DFT results

intermediate species in the vapor-phase ligand exchange of Ta(CH₃O)₅ with AlCl₃ producing Ta(CH₃O)₄Cl and Al(CH₃O)Cl₂, S = 0, new bonds formed and old bonds not yet broken by ωB97X-D3(BJ) → separation of the aluminum and oxygen atoms between which the reaction forms a bond 1.78 Å, MBO(Al–O) for the bond formed during the reaction 0.79